Relaxed structures from a DFT study of interstitial La at the 90° Shockley partial in Si (Fd-3m)

They can include metastable forms and reference structures, such as a clean host or a free molecule. Learned potentials proposed many of the starting structures, and made any amorphous part.

The defect in the dipole's cell (LaSi576, net moment 1 μB), relaxed in r2SCAN:
577
Lattice="18.8433 -18.9121 -0.0004 21.0148 18.9121 -0.0003 0 0 15.3992" pbc="T T T"
Si 16.479 -12.978 0.035
Si 23.092 -12.994 0.042
Si 18.691 -12.197 0.033
Si 25.264 -12.161 0.037
Si 11.946 -9.828 0.027
Si 7.477 -6.652 0.049
Si 9.707 -5.785 0.044
Si 35.434 2.765 0.047
Si 30.75 5.861 0.025
Si 32.989 6.693 0.034
Si 26.261 9.056 0.004
Si 28.497 9.862 0.029
Si 15.166 12.18 0.026
Si 21.756 12.211 0.033
Si 17.345 12.999 0.03
Si 23.972 12.998 0.044
Si 21.024 -16.153 0.092
Si 16.615 -15.337 0.062
Si 9.696 -3.37 0.066
Si 31.771 -2.821 0.086
Si 5.072 -2.749 0.103
Si 8.655 2.898 0.128
Si 4.355 3.566 0.097
Si 17.257 15.35 0.066
Si 23.876 15.357 0.083
Si 19.434 16.159 0.081
Si 38.001 -0.391 0.153
Si 2.498 0.402 0.179
Si 35.763 0.411 0.171
Si 31.387 -0.514 0.265
Si 4.751 -0.393 0.253
Si 9.095 0.62 0.53
Si 11.362 0.63 1.427
Si 28.556 -0.909 1.689
Si 15.736 -0.396 1.695
Si 24.597 0.393 1.729
Si 26.302 -3.7 1.832
Si 13.145 -3.471 1.824
Si 19.878 -3.546 1.836
Si 28.526 -3.159 1.839
Si 15.442 -2.74 1.823
Si 22.107 -2.746 1.832
Si 22.353 -0.394 1.774
Si 17.992 0.396 1.763
Si 18.282 2.744 1.822
Si 24.943 2.729 1.841
Si 11.781 2.911 1.785
Si 20.517 3.549 1.837
Si 27.238 3.485 1.842
Si 13.995 3.598 1.806
Si 14.057 5.936 1.845
Si 21.929 -9.868 1.92
Si 15.312 -9.813 1.925
Si 28.522 -9.795 1.87
Si 24.121 -9.078 1.913
Si 17.539 -9.044 1.917
Si 30.734 -6.781 1.867
Si 17.555 -6.685 1.877
Si 24.106 -6.749 1.877
Si 26.303 -6.012 1.86
Si 32.907 -5.953 1.949
Si 13.084 -5.85 1.878
Si 19.783 -5.903 1.872
La 29.841 1.378 1.926
Si 20.632 5.908 1.872
Si 27.351 5.865 1.894
Si 16.261 6.709 1.867
Si 22.865 6.7 1.883
Si 9.692 6.801 1.863
Si 16.281 9.055 1.904
Si 22.901 9.063 1.918
Si 11.905 9.814 1.868
Si 25.132 9.848 1.93
Si 18.479 9.856 1.915
Si 17.718 -16.145 2.01
Si 19.911 -15.354 2.011
Si 13.142 -12.957 1.971
Si 19.791 -13.002 1.967
Si 15.363 -12.174 1.959
Si 21.985 -12.215 1.962
Si 10.821 -9.018 1.954
Si 10.829 -6.615 1.957
Si 6.321 -5.885 1.979
Si 32.845 -3.614 1.992
Si 6.249 -3.513 2.015
Si 35.001 -2.779 2.001
Si 8.469 -2.648 2.026
Si 5.45 2.767 2.033
Si 32.221 2.826 2.026
Si 34.399 3.604 2
Si 7.577 3.661 2.04
Si 7.515 5.992 1.969
Si 29.607 6.641 1.952
Si 29.617 9.044 1.954
Si 18.442 12.21 1.953
Si 25.11 12.219 1.964
Si 20.642 13.002 1.963
Si 20.542 15.358 2.004
Si 22.739 16.15 2.016
Si 1.431 -0.401 2.098
Si 34.731 -0.425 2.118
Si 39.043 0.409 2.086
Si 32.514 0.331 2.208
Si 5.816 0.421 2.203
Si 8.094 -0.311 2.389
Si 12.374 -0.304 3.421
Si 14.665 0.407 3.596
Si 12.023 -2.645 3.741
Si 25.48 -0.459 3.7
Si 19.056 -0.402 3.699
Si 27.673 0.235 3.667
Si 21.301 0.406 3.714
Si 14.999 2.75 3.722
Si 17.22 3.542 3.749
Si 10.781 3.76 3.735
Si 18.636 -9.846 3.849
Si 25.222 -9.834 3.844
Si 20.847 -9.062 3.842
Si 27.42 -9.06 3.802
Si 14.179 -9.037 3.848
Si 14.197 -6.66 3.809
Si 20.856 -6.708 3.806
Si 27.409 -6.743 3.789
Si 29.638 -6.083 3.797
Si 16.448 -5.899 3.798
Si 23.063 -5.919 3.801
Si 29.642 -3.783 3.79
Si 23.135 -3.57 3.77
Si 16.54 -3.539 3.755
Si 18.796 -2.753 3.759
Si 25.344 -2.807 3.758
Si 21.596 2.754 3.762
Si 23.854 3.549 3.77
Si 17.326 5.899 3.788
Si 23.971 5.91 3.805
Si 10.786 6.065 3.776
Si 13.004 6.743 3.774
Si 19.541 6.7 3.8
Si 26.224 6.68 3.818
Si 13.004 9.063 3.794
Si 19.573 9.059 3.835
Si 15.196 9.85 3.83
Si 21.788 9.851 3.847
Si 21.023 -16.155 3.945
Si 16.608 -15.342 3.941
Si 16.473 -12.984 3.895
Si 23.09 -12.997 3.894
Si 18.685 -12.203 3.888
Si 25.261 -12.165 3.89
Si 11.941 -9.832 3.878
Si 7.478 -6.653 3.898
Si 9.707 -5.786 3.894
Si 9.697 -3.371 3.915
Si 31.75 -2.837 3.914
Si 28.21 2.657 3.892
Si 4.354 3.564 3.948
Si 30.735 5.848 3.895
Si 32.977 6.685 3.896
Si 26.259 9.06 3.851
Si 28.498 9.861 3.88
Si 15.16 12.188 3.869
Si 21.756 12.211 3.883
Si 17.34 13.004 3.882
Si 23.972 12.997 3.894
Si 17.247 15.356 3.931
Si 23.877 15.357 3.934
Si 19.426 16.16 3.935
Si 5.072 -2.749 3.953
Si 37.97 -0.393 4.015
Si 2.498 0.401 4.031
Si 35.425 2.761 3.971
Si 8.656 2.898 3.977
Si 30.786 3.459 3.957
Si 4.752 -0.393 4.104
Si 35.713 0.401 4.063
Si 31.261 -0.547 4.217
Si 9.099 0.62 4.379
Si 28.997 -0.61 5.347
Si 11.364 0.631 5.276
Si 15.733 -0.396 5.548
Si 17.99 0.396 5.619
Si 24.538 0.4 5.648
Si 11.782 2.912 5.635
Si 28.522 -9.802 5.723
Si 30.737 -6.802 5.727
Si 17.546 -6.696 5.731
Si 24.149 -6.703 5.728
Si 13.083 -5.851 5.729
Si 19.773 -5.91 5.728
Si 26.355 -5.937 5.711
Si 19.867 -3.553 5.694
Si 26.406 -3.601 5.682
Si 13.144 -3.472 5.675
Si 28.621 -2.904 5.668
Si 22.093 -2.752 5.695
Si 15.44 -2.741 5.674
Si 22.314 -0.399 5.663
Si 18.281 2.744 5.673
Si 24.911 2.741 5.709
Si 13.995 3.599 5.655
Si 20.515 3.55 5.691
Si 14.058 5.938 5.695
Si 20.631 5.909 5.722
Si 16.261 6.711 5.715
Si 22.865 6.701 5.735
Si 9.693 6.795 5.714
Si 11.908 9.798 5.724
Si 13.105 -13.009 5.827
Si 19.799 -12.994 5.819
Si 15.331 -12.205 5.812
Si 21.994 -12.201 5.814
Si 15.296 -9.836 5.778
Si 21.946 -9.849 5.772
Si 17.525 -9.057 5.769
Si 10.819 -9.018 5.806
Si 24.141 -9.045 5.765
Si 10.828 -6.616 5.808
Si 32.902 -5.955 5.795
Si 6.321 -5.886 5.828
Si 32.83 -3.615 5.84
Si 27.189 3.535 5.795
Si 27.331 5.902 5.754
Si 7.515 5.989 5.82
Si 29.598 6.645 5.817
Si 29.613 9.046 5.809
Si 16.28 9.057 5.75
Si 22.901 9.064 5.768
Si 25.132 9.848 5.781
Si 18.478 9.857 5.763
Si 18.44 12.211 5.802
Si 25.11 12.218 5.813
Si 20.64 13.002 5.812
Si 17.729 -16.142 5.872
Si 19.92 -15.348 5.866
Si 6.25 -3.514 5.864
Si 34.975 -2.754 5.854
Si 8.47 -2.649 5.876
Si 1.428 -0.402 5.947
Si 39.037 0.409 5.935
Si 31.989 2.669 5.884
Si 5.452 2.766 5.883
Si 34.208 3.534 5.859
Si 7.578 3.659 5.89
Si 20.539 15.358 5.854
Si 22.737 16.149 5.865
Si 34.597 -0.407 5.989
Si 32.294 0.312 6.128
Si 5.822 0.42 6.051
Si 8.098 -0.311 6.237
Si 12.372 -0.303 7.272
Si 27.998 0.31 7.343
Si 14.662 0.408 7.447
Si 25.709 -0.399 7.492
Si 27.424 -9.052 7.65
Si 27.419 -6.733 7.637
Si 29.637 -6.054 7.634
Si 23.087 -5.892 7.649
Si 29.64 -3.749 7.606
Si 16.535 -3.542 7.608
Si 23.181 -3.537 7.614
Si 18.789 -2.755 7.615
Si 25.401 -2.745 7.597
Si 12.022 -2.644 7.591
Si 19.041 -0.403 7.564
Si 21.279 0.408 7.589
Si 28.391 2.647 7.63
Si 14.998 2.751 7.573
Si 21.583 2.757 7.621
Si 17.217 3.544 7.599
Si 23.838 3.552 7.638
Si 10.782 3.758 7.586
Si 17.325 5.901 7.636
Si 10.787 6.063 7.627
Si 13.005 6.739 7.627
Si 13.006 9.058 7.65
Si 16.468 -12.988 7.741
Si 23.095 -12.993 7.744
Si 18.682 -12.201 7.736
Si 25.265 -12.159 7.739
Si 11.932 -9.846 7.729
Si 18.64 -9.843 7.698
Si 25.228 -9.827 7.693
Si 20.853 -9.051 7.691
Si 14.169 -9.047 7.698
Si 7.477 -6.651 7.749
Si 14.192 -6.667 7.659
Si 20.874 -6.694 7.654
Si 16.442 -5.904 7.65
Si 9.706 -5.785 7.744
Si 30.725 5.802 7.743
Si 23.966 5.914 7.66
Si 19.54 6.701 7.65
Si 26.217 6.695 7.684
Si 32.955 6.669 7.744
Si 19.572 9.059 7.684
Si 26.255 9.07 7.709
Si 15.197 9.85 7.678
Si 21.788 9.85 7.697
Si 28.495 9.865 7.733
Si 15.16 12.187 7.716
Si 21.756 12.21 7.732
Si 17.339 13.007 7.729
Si 23.972 12.997 7.743
Si 21.033 -16.153 7.795
Si 16.576 -15.347 7.779
Si 9.697 -3.37 7.765
Si 31.768 -2.874 7.798
Si 5.073 -2.75 7.801
Si 35.38 2.759 7.79
Si 8.657 2.897 7.827
Si 30.73 3.388 7.759
Si 4.361 3.568 7.798
Si 17.238 15.359 7.772
Si 23.877 15.356 7.782
Si 19.418 16.162 7.78
Si 4.758 -0.393 7.949
Si 37.95 -0.392 7.853
Si 2.508 0.403 7.872
Si 35.684 0.399 7.893
Si 31.315 -0.594 8.164
Si 9.097 0.62 8.23
Si 11.361 0.63 9.127
Si 29.066 -0.608 9.176
Si 15.725 -0.396 9.402
Si 24.659 0.399 9.444
Si 26.425 -3.583 9.524
Si 13.141 -3.473 9.525
Si 19.885 -3.545 9.539
Si 28.642 -2.893 9.506
Si 15.436 -2.741 9.525
Si 22.119 -2.74 9.536
Si 22.394 -0.392 9.487
Si 17.977 0.398 9.476
Si 18.272 2.746 9.526
Si 24.968 2.745 9.54
Si 11.782 2.91 9.486
Si 13.995 3.597 9.507
Si 20.505 3.553 9.545
Si 14.058 5.935 9.547
Si 15.298 -9.836 9.625
Si 21.952 -9.843 9.62
Si 28.524 -9.796 9.571
Si 17.528 -9.054 9.617
Si 24.146 -9.036 9.612
Si 30.736 -6.781 9.568
Si 17.553 -6.693 9.578
Si 24.161 -6.693 9.576
Si 13.08 -5.852 9.578
Si 19.784 -5.903 9.574
Si 26.366 -5.921 9.556
Si 27.269 3.484 9.551
Si 20.628 5.912 9.574
Si 27.344 5.865 9.592
Si 16.261 6.712 9.565
Si 22.861 6.703 9.588
Si 9.694 6.8 9.564
Si 16.28 9.058 9.6
Si 22.898 9.066 9.62
Si 11.906 9.814 9.57
Si 18.479 9.856 9.612
Si 25.128 9.855 9.635
Si 18.441 12.21 9.647
Si 17.723 -16.14 9.703
Si 19.916 -15.346 9.706
Si 13.103 -13.013 9.669
Si 19.801 -12.991 9.664
Si 15.329 -12.206 9.658
Si 21.997 -12.196 9.661
Si 10.816 -9.021 9.654
Si 10.826 -6.618 9.657
Si 32.914 -5.97 9.653
Si 6.319 -5.883 9.678
Si 32.855 -3.638 9.711
Si 6.249 -3.512 9.714
Si 34.99 -2.755 9.709
Si 8.469 -2.648 9.726
Si 31.971 2.659 9.704
Si 5.456 2.768 9.732
Si 34.194 3.528 9.697
Si 7.581 3.662 9.739
Si 7.517 5.993 9.669
Si 29.601 6.637 9.655
Si 29.613 9.04 9.655
Si 25.108 12.223 9.666
Si 20.641 13.002 9.66
Si 20.539 15.357 9.697
Si 22.738 16.149 9.71
Si 1.437 -0.4 9.781
Si 34.638 -0.405 9.849
Si 39.053 0.413 9.757
Si 5.819 0.421 9.901
Si 32.351 0.317 10.024
Si 8.095 -0.311 10.088
Si 12.367 -0.304 11.123
Si 28.065 0.297 11.192
Si 25.755 -0.4 11.341
Si 14.655 0.407 11.299
Si 25.414 -2.741 11.442
Si 12.02 -2.645 11.441
Si 19.067 -0.399 11.398
Si 21.32 0.406 11.411
Si 28.418 2.644 11.447
Si 14.995 2.75 11.425
Si 10.781 3.759 11.436
Si 18.645 -9.838 11.545
Si 25.231 -9.823 11.541
Si 14.173 -9.043 11.545
Si 20.858 -9.047 11.539
Si 27.426 -9.045 11.498
Si 14.195 -6.664 11.506
Si 20.88 -6.69 11.502
Si 27.424 -6.724 11.484
Si 29.643 -6.041 11.483
Si 16.447 -5.9 11.496
Si 23.093 -5.887 11.496
Si 29.651 -3.734 11.453
Si 16.541 -3.539 11.454
Si 23.192 -3.532 11.461
Si 18.799 -2.751 11.457
Si 21.597 2.756 11.46
Si 17.214 3.546 11.452
Si 23.858 3.544 11.463
Si 17.323 5.903 11.488
Si 23.971 5.907 11.507
Si 10.786 6.063 11.476
Si 13.004 6.743 11.475
Si 19.539 6.703 11.502
Si 26.225 6.681 11.516
Si 13.004 9.064 11.495
Si 19.572 9.06 11.535
Si 15.2 9.844 11.532
Si 21.787 9.852 11.548
Si 21.031 -16.151 11.637
Si 16.59 -15.339 11.618
Si 16.477 -12.981 11.584
Si 23.095 -12.991 11.592
Si 18.689 -12.196 11.582
Si 25.266 -12.156 11.587
Si 11.936 -9.842 11.576
Si 7.475 -6.651 11.597
Si 9.705 -5.785 11.594
Si 9.695 -3.371 11.616
Si 35.4 2.767 11.618
Si 30.748 3.392 11.594
Si 4.36 3.569 11.644
Si 30.733 5.804 11.584
Si 32.962 6.674 11.587
Si 26.257 9.061 11.553
Si 28.495 9.865 11.577
Si 15.167 12.178 11.574
Si 21.755 12.212 11.582
Si 17.345 13.001 11.578
Si 23.971 12.999 11.595
Si 17.25 15.351 11.622
Si 23.876 15.358 11.631
Si 19.429 16.16 11.628
Si 31.783 -2.87 11.652
Si 5.072 -2.749 11.65
Si 38.005 -0.389 11.684
Si 2.499 0.403 11.72
Si 35.774 0.417 11.709
Si 8.656 2.898 11.677
Si 4.752 -0.393 11.799
Si 31.372 -0.584 12.039
Si 9.095 0.62 12.081
Si 11.358 0.63 12.979
Si 29.106 -0.607 13.063
Si 15.733 -0.396 13.244
Si 22.397 -0.393 13.328
Si 17.989 0.397 13.311
Si 24.662 0.384 13.288
Si 11.78 2.911 13.337
Si 27.232 3.496 13.325
Si 28.523 -9.798 13.418
Si 30.736 -6.782 13.417
Si 17.555 -6.688 13.425
Si 24.16 -6.693 13.425
Si 13.083 -5.85 13.426
Si 19.784 -5.901 13.42
Si 26.365 -5.921 13.405
Si 26.424 -3.582 13.374
Si 13.143 -3.471 13.373
Si 19.885 -3.543 13.384
Si 28.641 -2.888 13.356
Si 15.44 -2.741 13.372
Si 22.117 -2.742 13.38
Si 18.281 2.746 13.371
Si 24.945 2.73 13.386
Si 13.992 3.599 13.357
Si 20.516 3.551 13.388
Si 14.056 5.938 13.396
Si 20.632 5.91 13.422
Si 27.346 5.876 13.437
Si 16.26 6.711 13.418
Si 22.866 6.699 13.435
Si 9.693 6.799 13.412
Si 11.906 9.813 13.418
Si 17.735 -16.139 13.544
Si 13.123 -12.995 13.51
Si 19.803 -12.99 13.513
Si 15.345 -12.194 13.504
Si 21.997 -12.196 13.51
Si 15.305 -9.827 13.472
Si 21.952 -9.843 13.468
Si 10.82 -9.018 13.502
Si 17.533 -9.049 13.464
Si 24.146 -9.037 13.461
Si 10.828 -6.616 13.506
Si 32.916 -5.969 13.505
Si 6.32 -5.885 13.528
Si 32.037 2.671 13.509
Si 34.237 3.552 13.53
Si 7.515 5.991 13.518
Si 29.605 6.649 13.49
Si 29.613 9.048 13.501
Si 16.281 9.055 13.454
Si 22.9 9.063 13.469
Si 25.132 9.846 13.483
Si 18.479 9.855 13.464
Si 18.444 12.208 13.499
Si 25.109 12.218 13.515
Si 20.642 13.003 13.511
Si 20.544 15.358 13.548
Si 19.924 -15.345 13.552
Si 32.853 -3.637 13.569
Si 6.248 -3.513 13.565
Si 34.998 -2.762 13.552
Si 8.467 -2.648 13.576
Si 1.438 -0.399 13.64
Si 34.746 -0.4 13.639
Si 39.054 0.413 13.618
Si 5.45 2.767 13.581
Si 7.577 3.66 13.589
Si 22.741 16.151 13.562
Si 5.814 0.42 13.751
Si 32.527 0.352 13.808
Si 8.091 -0.311 13.938
Si 12.372 -0.303 14.971
Si 28.021 0.251 15.041
Si 14.663 0.407 15.145
Si 19.059 -0.402 15.241
Si 25.719 -0.412 15.213
Si 21.306 0.405 15.246
Si 28.345 2.691 15.222
Si 27.424 -9.05 15.345
Si 20.871 -6.695 15.35
Si 27.416 -6.731 15.333
Si 29.639 -6.043 15.331
Si 16.45 -5.898 15.346
Si 23.082 -5.898 15.344
Si 29.652 -3.733 15.295
Si 16.541 -3.538 15.303
Si 23.174 -3.542 15.31
Si 18.797 -2.752 15.304
Si 25.394 -2.761 15.294
Si 12.023 -2.645 15.29
Si 14.999 2.75 15.272
Si 21.599 2.754 15.309
Si 17.219 3.543 15.299
Si 23.859 3.544 15.317
Si 10.779 3.76 15.286
Si 17.326 5.9 15.337
Si 10.785 6.065 15.326
Si 13.003 6.744 15.325
Si 13.004 9.065 15.345
Si 18.643 -9.838 15.394
Si 25.226 -9.828 15.39
Si 20.854 -9.052 15.388
Si 14.182 -9.034 15.394
Si 14.199 -6.658 15.356
Si 30.838 3.477 15.384
Si 23.973 5.906 15.356
Si 19.541 6.701 15.351
Si 26.229 6.673 15.37
Si 19.573 9.059 15.385
Si 15.199 9.845 15.383
Si 21.788 9.851 15.397
